Simulation summary

[r2SCAN] BaPt2As2 (I4/mmm): volume = 21.9 Å³ per atom
[r2SCAN] intermetallic LaPtAl6 (#123): bulk modulus = 96 GPa
[r2SCAN] BiTi8O7 (bismuth titanium oxide) (#65): bulk modulus = 166 GPa
[r2SCAN] Hf2Ni4AlSi3 (hafnium nickel aluminum silicide) (#115): quadrupole coupling size (Al) = 3.82 MHz, highest NQR line (Al) = 1.15 MHz
[r2SCAN] Li4YPu3S8 (lithium yttrium plutonium sulfide) (#166): electron mass (in the ab plane) = 4.4 m_e, electron mass (along c) = 22 m_e
[r2SCAN] Ba2Sn3Sb (barium tin antimonide) (#69): wavelength (dip in reflectance) = 630 nm, reflectance (dip in reflectance) = 41 %
[r2SCAN] intermetallic WFe4Al (#216): log moment slope with log volume = 1.49, hydrostatic bulk modulus = 172 GPa
[r²SCAN+rVV10] intermetallic Ba2PdCuBi2 (#187): states at the Fermi level = 0.25 per eV per atom
[r²SCAN shifted to the HSE06 gap + spin-orbit coupling] Ra2Ca2Bi2O (radium calcium bismuth oxide) (#139): refractive index at 589 nm (across c) = 3.48, refractive index at 589 nm (along c) = 3.89
[GW (G0W0@r²SCAN)] Sr3CaO4 (strontium calcium oxide) (#221): computed band gap = 5.80 eV
[r2SCAN] intermetallic Mg3PdPt2Ga3 (#189): width of hyperbolic range = 0.00 eV, mean interband ε2 from 800 to 2500 nm = 46
[r2SCAN] Sr3InRhO6 (strontium indium rhodium oxide) (#167): mean electron effective mass = 0.46 electron masses
[r²SCAN + spin-orbit coupling] intermetallic TiCrMnAl (#216): spin magnetisation = 0.52 T
[r2SCAN] intermetallic Sc3HfZn4 (#123): states at the Fermi level per eV per atom of its element (Sc 3d) = 1.30, states at the Fermi level per eV per atom of its element (Hf 5d) = 1.26, states at the Fermi level per eV per atom of its element (Zn 3d) = 0.022
[r2SCAN] AgZn2GaSe4 (Pm): states at the Fermi level per eV per atom of its element (Ag 4d) = 0.006, states at the Fermi level per eV per atom of its element (Zn 3d) = 0.00, states at the Fermi level per eV per atom of its element (Ga 4s) = 0.00, states at the Fermi level per eV per atom of its element (Ga 4p) = 0.00, states at the Fermi level per eV per atom of its element (Se 4p) = 0.006
[r2SCAN] CoRaIO6 (#149): volume = 14.9 Å³ per atom